{"compound": "triclinic MgIn2SnAs4", "space_group": "P1", "method": "CAM-B3LYP", "remark": "doubtful: it includes the strain energy of another functional's geometry", "ΔE vs. I-42m order [meV/atom]": 8.645}
{"compound": "hexagonal TlCuSe", "space_group": "P63/mmc", "method": "TASK", "electron effective mass [m_e]": 0.25}